{"formula": "the asymmetric 41.0° grain boundary (1 -11 7)/(3 -3 1) (Σ57) in fluorite CoSi2", "xc": "r²SCAN", "radius of the largest interstitial hole, to the nearest nucleus [Å]": 2.30}
{"formula": "Σ = 9 (5 5 11)_1/(1 1 13)_2 asymmetrical tilt boundary about [1-10] in f.c.c. copper", "xc": "r²SCAN", "remark": "may depend on the cell's size", "radius of the largest interstitial hole, to the nearest nucleus [Å]": 1.94}
{"formula": "Σ9 (221)[1-10] symmetrical tilt grain boundary of face-centred cubic Ir", "xc": "r²SCAN", "radius of the largest interstitial hole, to the nearest nucleus [Å]": 2.12}
{"formula": "the a fault with a vector of about [0.63 -0.63 0.5], which began as the antiphase boundary on (1 1 0) with displacement vector 1/2[1 -1 1] in CsCl-type RuAl", "xc": "r²SCAN", "remark": "it slid to another displacement vector as it relaxed", "radius of the largest interstitial hole, to the nearest nucleus [Å]": 1.80}